Calculated properties

[HSE06 on r²SCAN geometries] amorphous 5:1:6 indium-gallium-zinc oxide, O atom (bonded to 3 In and 1 Zn; 3.38 Å from the defect) at an O vacancy with one H 2.6 Å away (charge -1; as H on metal; the missing O was bonded to 2 In and 2 Zn; the metals nearest to the vacant site are In at 1.6 Å, In at 1.9 Å, Zn at 2.6 Å, Zn at 2.7 Å and Zn at 2.9 Å) (remark: such values missed their lab check; a learned potential made the glass; it may ionize in a larger cell; metals trap two of the electrons, and in HSE06 such forms are almost never as stable as charge +1): C_Q(¹⁷O) = -1.95 MHz